Calculated properties

trigonal BeZn₂SeTe₂(11-20) (P3m1), 4.1 Å film; r2SCAN+SOC (remark: doubtful: it includes the strain energy of another functional's geometry); surface energy per unit area 0.27 J/m^2
ScBi3O6 (P21/c), (010) surface, 6.2 Å film; r²SCAN; surface energy per unit area 0.54 J/m^2
hexagonal Sc₂SnN(11-20) (P6₃/mmc), 6.5 Å film; r²SCAN; surface energy per unit area 1.51 J/m^2
monoclinic ZnBi₂F₈(0 1 0) (C2/m), 11.0 Å film; HSE06 (remark: doubtful: the cell may not be fully relaxed); surface energy per unit area 0.40 J/m^2
monoclinic CsHSe(1 1 0) (P2₁/m), 10.8 Å film; mBEEF (remark: doubtful: it includes the strain energy of another functional's geometry); surface energy per unit area 0.10 J/m^2
monoclinic Bi₂Ti₂O₇(1 1 0) (C2/m), 16.7 Å film; LDA (remark: doubtful: it includes the strain energy of another functional's geometry); surface energy per unit area 0.77 J/m^2
tetragonal MoPt(1 0 1) (P4/mmm), 9.0 Å film; MACE-MPA-0 (machine-learned potential); surface energy per unit area 1.91 J/m^2
orthorhombic Sc₂SbBi(1 0 0) (Pbcm), 8.3 Å film; optB88-vdW (remark: doubtful: it includes the strain energy of another functional's geometry); surface energy per unit area 1.03 J/m^2
tetragonal Ca₄ZnO₅(1 0 0) (I4), 11.0 Å film; PBEsol; surface energy per unit area 0.95 J/m^2
monoclinic Sc₂Ga₃AlN₆(1 0 0) (C2/m), 13.6 Å film; MACE-MPA-0 (machine-learned potential); surface energy per unit area 1.68 J/m^2
orthorhombic RbBeF₃(0 0 1) (P2₁2₁2₁), 12.5 Å film; HSE06; surface energy per unit area 0.14 J/m^2
TiTaWRu (P4mm), (110) surface, 4.4 Å film; HSE06 (remark: doubtful: it includes the strain energy of another functional's geometry); surface energy per unit area 3.06 J/m^2
rhombohedral FeCuO₃(0001) (R-3), 9.1 Å film; LDA+U (remark: not the ground state; doubtful: it includes the strain energy of another functional's geometry); surface energy per unit area 1.15 J/m^2
orthorhombic Sr₂PdAuIn₄(0 1 0) (Amm2), 9.1 Å film; r2SCAN+SOC (remark: doubtful: it includes the strain energy of another functional's geometry); surface energy per unit area 0.89 J/m^2
CaRuGa2 (R-3m), (11-20) surface, 10.5 Å film; PET-MAD-S 1.6 (machine-learned potential); surface energy per unit area 1.36 J/m^2
tetragonal TaWSi₄(1 1 0) (P4/mmm), 11.4 Å film; LDA (remark: doubtful: it includes the strain energy of another functional's geometry); surface energy per unit area 2.61 J/m^2